Within WC, a neutral Sc vacancy (11-fold site) in Sc4RhNi2 (R-3m) (28-atom cell, from the pure elements) (remark: doubtful: it includes the strain energy of another functional's geometry) is found to have a defect formation enthalpy ΔH$_{f}$ of 1.95 eV. Within GGA-PBEsol, a substitutional Cu impurity at the Ga site in zinc-blende GaAs (F$\bar{4}$3m, cubic) (1 out of 16) (remark: doubtful: the moment doesn't fit the electron count, so bands are partly filled on this k-mesh) is found to have a total spin moment per cell of 0.866 μB and a largest local magnetic moment (spin contribution) of 0.115 μB. Within r²SCAN, YAgIn$_{5}$ (P4/mmm, tetragonal) is found to have a D(E) averaged from about 0.4 eV below to about 0.4 eV above E$_{F}$ of 0.390 states/eV per atom. Within r2SCAN+rVV10, a substitutional Cu impurity at the Nb site in NbO (Pm$\bar{3}$m, cubic) (1 out of 12) is found to have a substitutional energy of 2.65 eV. Within r2SCAN+D3(BJ), a substitutional Sb impurity at the Te site (site 1 of 3) in a sheet of Pt$_{4}$S$_{2}$Se$_{3}$Te$_{3}$ (1 out of 6) is found to have a theoretical electronic gap between occupied and empty levels of 0.000 eV. Within LDA, neutral Si on the Ge site in SnGe$_{4}$SiN$_{8}$ (I$\bar{4}$, tetragonal) (28 atoms per supercell, pure elements as reference) (remark: doubtful: it includes the strain energy of another functional's geometry) is found to have a defect formation enthalpy ΔH$_{f}$ of -2.35 eV. Within HSE, Pb2Sb2O4ICl (Amm2) is found to have a ΔE$_{f}$ of -1.19 eV per atom. A neutral C vacancy (site 1 of 5) in Zr2Ta4C5Si (Pm) (24-atom cell, from the pure elements) was studied in r²SCAN, where its defect formation enthalpy ΔH$_{f}$ equals 0.72 eV. Within HSE03, the (10$\bar{1}$0) surface of RbAgF$_{2}$ (R$\bar{3}$m, rhombohedral) (4.7-Å-thick slab) is found to have a conduction band minimum below the vacuum level of 2.14 eV. Within GGA-PBEsol, a substitutional Sb impurity at the Ge site in Ti$_{5}$Ge$_{3}$ (P$\bar{3}$1m, trigonal) (1 out of 18) is found to have a substitutional energy of 0.72 eV. LaMnAl$_{3}$ (R$\bar{3}$m, rhombohedral) was studied in SCAN+rVV10, where its D(E) averaged from about 0.4 eV below to about 0.4 eV above E$_{F}$ equals 0.340 states/eV per atom. Within r²SCAN, the (100) surface of Hg$_{2}$ZnO$_{3}$ (Cmc2$_{1}$, orthorhombic) (15.8-Å-thick slab) is found to have a nearest-neighbor distance averaged over all atoms of 2.020 Å, a film thickness (nucleus to nucleus) of 13.79 Å and a shortest interatomic distance of 1.908 Å.